| crystal | symmetry | expt. | method | result |
|---|---|---|---|---|
| PbO2 | P-3m1 | PbO2 (rutile, P42/mnm): cohesive energy 232.3 kcal/mol; PbO2 (β, P42/mnm): density 9.375 g/cm³ (single crystal) | DFT (r2SCAN) | density 8.73 g/cm³; energy above competing phases 148 meV/atom; cohesive energy 3.65 eV/atom |
| PbMgCl6 | C2 | - | r2SCAN+rVV10 | density 3.53 g/cm³; energy above competing phases 42 meV/atom; cohesive energy 2.99 eV/atom |
| Ni2Cu3Zn | P4mm | - | DFT (r2SCAN) | density 9.09 g/cm³; energy above competing phases 52 meV/atom; cohesive energy 3.78 eV/atom; states at Fermi level 0.75 per eV per atom |
| BaB2O3(OH)2 | P2/c | BaB2O3(OH)2 (phase not stated): density 3.3 g/cm³ (298 K) | DFT (r2SCAN) | density 4.05 g/cm³; energy above competing phases -10 meV/atom; cohesive energy 5.71 eV/atom |
| Ba2CuO2I | C2/m | - | r2SCAN+rVV10 | density 4.72 g/cm³; energy above competing phases 33 meV/atom; cohesive energy 4.76 eV/atom |
| thorium diarsenide | P4/nmm | - | DFT-PBE | density 8.72 g/cm³; energy above competing phases 8 meV/atom; cohesive energy 5.12 eV/atom; states at Fermi level 0.35 per eV per atom |
| PbV6S8 | P1 | - | DFT (r2SCAN) | density 4.90 g/cm³; energy above competing phases 44 meV/atom; cohesive energy 4.80 eV/atom; states at Fermi level 0.27 per eV per atom |
| Li2OsO5 | Cm | - | r2SCAN+rVV10 | density 4.51 g/cm³; cohesive energy 4.68 eV/atom |
| GdBC | P-6m2 | - | DFT (r2SCAN) | density 9.14 g/cm³; energy above competing phases 237 meV/atom; cohesive energy 6.24 eV/atom; states at Fermi level 0.10 per eV per atom |
| LiCrS2 | P-3m1 | density 3.26 g/cm³ (ordered NiAs type, X-ray density, X-ray diffraction) | r2SCAN+rVV10 | density 3.30 g/cm³; energy above competing phases -81 meV/atom; cohesive energy 4.19 eV/atom |
| Ba2AuO2Br | Immm | - | r2SCAN+rVV10 | density 6.83 g/cm³; cohesive energy 4.74 eV/atom |
| Tl3GaS3 | P21/c | - | optB86b-vdW | density 6.91 g/cm³; energy above competing phases 19 meV/atom |